DFT results

Task: estimate the r²SCAN+rVV10 result for Ca1 Fe1 La1 O6 Sn1 (Pc).
Answer: V/N 12.3 A^3/atom

Q: What does DFT (r²SCAN) give for Cr1 F6 Mg1 (R-3) (start: r²SCAN)?
A: The Eg (r2SCAN starting point of G0W0) is 0.68 eV.

Task: estimate the r²SCAN result for hafnium triselenide (P21/m).
Answer: net spin moment 0.00 μB/atom

Q: What does a photovoltaic cell's simulation (drift-diffusion, with HSE06's gap and AMSET on r²SCAN's bands) give for As1 O1 Y1 Zn1 (P4/nmm)?
A: The laser power converter efficiency at a wavelength of 450 nm is 35.42 %, the fill factor under 450 nm laser illumination is 83 %, the Jsc/Pin (450 nm laser) is 347 mA/W and the Voc under 450 nm laser irradiation is 1.23 V.

Task: estimate the r²SCAN result for V1 Zr1 (Fd-3m).
Answer: critical strain at the ideal tensile strength 32 % and theoretical tensile strength σ_max in the cubic [001] direction 20.7 GPa

Q: What does r²SCAN give for As1 Er1 O1 Zn1(102) (P4/nmm)?
A: The surface formation energy is 0.76 J m-2.

Q: What does r²SCAN+rVV10 give for H4 Li2 Mg1 (P4122)?
A: The net spin moment is 0.00 μB/atom.

Q: What does r²SCAN give for NiPd2 (I4/mmm)?
A: The density is 11.03 g/cm^3, the formation energy with respect to competing phases is 4 meV/atom, the cohesive energy per atom is 4.30 eV atom⁻¹ and the density of states at the Fermi level is 0.84 per eV per atom.

Q: What does r²SCAN give for MnSn2 (I4/mcm)?
A: The maximum local magnetic moment is 3.60 Bohr magnetons, the μ_0M_s is 0.00 T, the spin polarization ratio at the Fermi energy (absolute value) is 0.00 % and the energy advantage of parallel spin alignment over the best alternative arrangement is -74 meV per magnetic atom.
In the lab, it shows an ordered moment of 2.3 μB (tetragonal, for Mn, neutron diffraction).

Q: What does r²SCAN+rVV10 give for TiP-type HfAs(10-12) (P63/mmc)?
A: The work function Φ is 3.62 eV.

Task: estimate the r²SCAN+rVV10 result for As1 Mg1 P1 Si1(22-3) (Cc).
Answer: surface formation energy 0.96 J m-2

Task: estimate the r²SCAN result for the (111) surface of Cs2LiSbCl6 (Fm-3m).
Answer: surface formation energy 0.14 J m-2